DFT results

compound; system; method; remark; result
AlN; complex of aluminum-site zinc and nitrogen-site oxygen, ground-state structure at each charge state q; DFT-HSE06; not checked against measurements; "lowest of the three principal elastic dipole components, charge +1, Fermi level pinned to the VBM (positive = lattice dilation) 1.6 eV; elastic dipole tensor, middle principal component, q = +1, EF at VBM, positive if the defect expands the lattice 2.7 eV; largest principal elastic dipole component, q = +1, Fermi level referenced to and set at the VBM (positive sign for lattice dilation) 6.7 eV"
sinoite (Si2N2O); complex of an oxygen antisite on the nitrogen site and oxygen-site fluorine, ground-state structure at each charge state q; DFT-r2SCAN; "the pair may not be bound; not checked against measurements"; "lowest of the three principal elastic dipole components, charge +2, Fermi level pinned to the VBM (positive = lattice dilation) -10.0 eV; elastic dipole tensor, middle principal component, q = +2, EF at VBM, positive if the defect expands the lattice -5.1 eV; largest principal elastic dipole component, q = +2, Fermi level referenced to and set at the VBM (positive sign for lattice dilation) -1.9 eV"